First-principles data

Formula, Space group, System, experimental value, Theory, Remark, Result
rutile SnO2, P42/mnm, +4.5% shear strain between [100] and [001], "unstrained SnO2 (rutile, P42/mnm): band gap 3.54 eV (298 K, direct)", DD-r²SCANH, -, computed electronic band gap 3.7 eV
Ca2Mn2Ge2C, "C2/m, #12", -, -, r2SCAN, "doubtful: the run may have ended in a false, metastable or unconverged electronic or spin state", mean density of states in a window of roughly ±0.2 eV centred on E_F 0.469 states/eV per atom; spin polarization near the Fermi level -8.38 %; maximum local spin moment 2.363 Bohr magnetons
Na3InI2Cl4, "P-1, #2", -, -, PBEsol, -, min. optical phonon freq. at Γ (imag. as negative) 37.31 cm-1
Tl2Ga2S3Te, "P3m1, #156", under 2 GPa, -, HSE06+D3(BJ), -, computed electronic band gap 0.7 eV
AgCd2GaSe2S2, "Fmm2, #42", -, -, PBEsol, -, compression modulus 60 GPa
Fr2Mn2BrCl5, Amm2, "+2.4% uniaxial strain along [100], other dimensions held", -, r²SCAN+rVV10, not the ground state, "maximum local spin moment 4.557 Bohr magnetons; energy relative to the unstrained structure 2.792 meV atom⁻¹; uniaxial stress (+ tensile, − compressive) 1.230 GPa"
PdZn7, "Fm-3m, #225", -, -, optB86b-vdW, -, atomic volume 14 A^3/atom
SnC5Si2, "Amm2, #38", -, -, r2SCAN, -, min. optical phonon freq. at Γ (imag. as negative) 88.87 cm-1
ZnSbP, "I212121, #24", using the ZnAsP cell parameters, -, LDA, -, min. optical phonon freq. at Γ (imag. as negative) 57.29 cm-1
ZnSc2Hf, P4/mmm, -, -, PET-MAD-S 1.6 (machine-learned potential), -, c44 60.39 GPa; polycrystalline Poisson's ratio ν (Hill average) 0.264; polycrystalline P-wave velocity 4.287 km s⁻¹; polycrystalline shear wave velocity 2.429 km s⁻¹; Debye temperature (elastic) 291.5 K
wurtzite beryllium sulphide, -, -, -, r²SCAN+rVV10, -, atomic volume 14 A^3/atom
Ta2Al, P-62m, -, -, LDA, -, atomic volume 17 A^3/atom